formula, space group, theory, theoretical band gap [eV]
monoclinic CaMgY2O8, Cm, TASK, 0.0